First-principles data

| Crystal | Symmetry | Case | Method | Lowest direct r2SCAN+G0W0 bandgap [eV] | Minimum direct gap minus fundamental gap from G0W0 on top of r2SCAN [eV] |
|---|---|---|---|---|---|
| Sr<sub>11</sub>Ba<sub>9</sub>O<sub>20</sub> | R-3m | - | G0W0@r2SCAN | 3.79 | 0.00 |
| SnBrF | Cmce | - | G0W0@r2SCAN | 4.64 | 0.31 |
| Sc<sub>2</sub>CF<sub>2</sub> | R-3m | start: r²SCAN | G0W0@r2SCAN | 2.56 | 0.45 |
| delafossite AgScO2 | R-3m | - | G0W0@r2SCAN | 4.34 | 0.64 |
| ReO3-type ScF<sub>3</sub> | - | start: r²SCAN | G0W0@r2SCAN | 12.20 | 0.52 |
| CdGeN<sub>2</sub> | I-42d | start: r²SCAN | G0W0@r2SCAN | 2.09 | 0.00 |
| BeB3O5F | Pc | start: r²SCAN | G0W0@r2SCAN | 11.76 | 0.40 |
| PtSr<sub>2</sub>H<sub>4</sub> | I4/mmm | start: r²SCAN | G0W0@r2SCAN | 2.04 | 0.32 |
| KBaAs | P63/mmc | start: r²SCAN | G0W0@r2SCAN | 1.53 | 0.12 |
| ZnB2O4 | I-4 | - | G0W0@r2SCAN | 8.60 | 0.41 |
| KAsF<sub>6</sub> | R-3 | - | G0W0@r2SCAN | 11.19 | 0.00 |
| ZnBe4O5 | P21 | - | G0W0@r2SCAN | 8.14 | 0.07 |
| antifluorite Na2S | Fm-3m | start: r²SCAN | G0W0@r2SCAN | 4.73 | 0.00 |
| GeP2 | Cmc21 | - | G0W0@r2SCAN | 2.38 | 0.06 |
| zinc-blende MgS | - | - | G0W0@r2SCAN | 5.59 | 0.00 |
| KP<sub>3</sub>O<sub>8</sub> | P-3 | - | G0W0@r2SCAN | 9.25 | 0.14 |